The reaction Ga(acac)2* + F* → Ga vacancy + GaF(acac)2(g) at a top Ga atom (originally bonded to 5 F) on 5-coordinated surface site of GaF$_{3}$ (01$\bar{1}$2) (2.01 nm² supercell) was studied in ωB97M-V//r²SCAN+rVV10 (remark: not checked against measurements; a state may be metastable), where its desorption energy of the etch product equals 4.76 eV.
Within RPBE//r²SCAN+rVV10, the reaction Fe(CO)* + 2 Cl* → Fe vacancy + FeCl2(CO)(g) at a top Fe atom (originally bonded to 5 Cl) on FeCl$_{2}$ (10$\bar{1}$4) (1.50 nm² supercell) (remark: not checked against measurements; another spin state is close in energy; includes a rearrangement of the surface; its electronic state is in doubt; the vacancy's form may be peculiar to r2SCAN+rVV10) is found to have a desorption energy of the etch product of -0.30 eV.
The reaction Mg(CH3CN)2* + 2 Cl* → Mg vacancy + MgCl2(CH3CN)2(g) at a top Mg atom (originally bonded to 5 Cl) on MgCl$_{2}$ (10$\bar{1}$4) (1.56 nm² supercell) was studied in ωB97M-V//r²SCAN+rVV10 (remark: not checked against measurements; a state may be metastable), where its desorption energy of the etch product equals 3.08 eV.
Within HSE06-D3(BJ)//r²SCAN+rVV10, the reaction Sn(acac)2* + 2 F* → Sn vacancy + SnF2(acac)2(g) at a top Sn atom (originally bonded to 5 O and 1 F) on fluorinated (110)-oriented rutile SnO$_{2}$ with a surface fluorine concentration of 9.3 atoms nm⁻² (1.29 nm² supercell) (remark: not checked against measurements; a state may be metastable; sensitive to the slab's thickness) is found to have a desorption energy of the etch product of 3.77 eV.
The reaction Zr(OCH3)* + 3 F* → ZrF3(OCH3)(g) at the added Zr atom (originally bonded to 6 F) on β-ZrF$_{4}$(100) with one extra ZrF$_{4}$ unit (1.54 nm² supercell) was studied in HSE06-D3(BJ)//r²SCAN+rVV10 (remark: not checked against measurements; a state may be metastable), where its desorption energy of the etch product equals 1.94 eV.
Within r²SCAN+rVV10, the reaction Co(en)* + 2 Cl* → Co vacancy + CoCl2(en)(g) (en = ethylenediamine) at a top Co atom (originally bonded to 5 Cl) on CoCl2(10-14) (1.49 nm² cell) (remark: not checked against measurements) is found to have a desorption energy of the etch product of 2.61 eV.
The reaction Al(C2H5)2* + F* → AlF(C2H5)2(g) at the added Al atom (originally bonded to 5 F) on α-AlF3(01-12) with one added AlF3 unit (1.92 nm² cell) was studied in RPBE//r²SCAN+rVV10 (remark: not checked against measurements; a state may be metastable), where its desorption energy of the etch product equals 1.24 eV.
Within RPBE//r²SCAN+rVV10, the reaction AlH* + 2 F* → Al vacancy + AlHF2(g) at a top Al atom (originally bonded to 3 F and 3 O) on (0001) surface of fluorinated α-Al$_{2}$O$_{3}$, 10.2 F atoms/nm² (surface: rebuilt, cell area: 1.37 nm²) (remark: not checked against measurements; a state may be metastable; the starting site has a lower form; the surface has many rebuilt forms, and lower ones may exist) is found to have a desorption energy of the etch product of 2.74 eV.
Within r²SCAN+rVV10, the reaction Hf(DME)* + 4 Cl* → Hf vacancy + HfCl4(DME)(g) (DME = 1,2-dimethoxyethane) at a top Hf atom (originally bonded to 4 O and 3 Cl) on HfO$_{2}$($\bar{1}$11) (monoclinic, chlorinated surface, 9.2 Cl/nm²) (1.31 nm² supercell) (remark: not checked against measurements; includes the strain of a crowded layer; may include a rearrangement of the surface) is found to have a desorption energy of the etch product of 1.54 eV.
The reaction HfCl2* + 2 F* → Hf vacancy + HfF2Cl2(g) at a top Hf atom (originally bonded to 6 F) on amorphous form of HfF$_{4}$ (1.39 nm² supercell) was studied in HSE06-D3(BJ)//r²SCAN+rVV10 (remark: not checked against measurements; one site of one small amorphous model), where its desorption energy of the etch product equals 2.73 eV.
Within ωB97M-V//r²SCAN+rVV10, the reaction SnH* + 3 F* → Sn vacancy + SnHF3(g) at a top Sn atom (originally bonded to 6 F) on SnF$_{4}$ (001) (1.65 nm² supercell) (remark: not checked against measurements; a state may be metastable) is found to have a desorption energy of the etch product of 4.27 eV.
The reaction Ga(C2H5)2* + F* → Ga vacancy + GaF(C2H5)2(g) at a top Ga atom (originally bonded to 3 F and 2 O) on surface-fluorinated β-Ga$_{2}$O$_{3}$(010), 11.6 F nm⁻² (1.37 nm² supercell) was studied in r²SCAN+rVV10 (remark: not checked against measurements; a state may be metastable; the surface is metastable, as it has a lower form), where its desorption energy of the etch product equals 3.47 eV.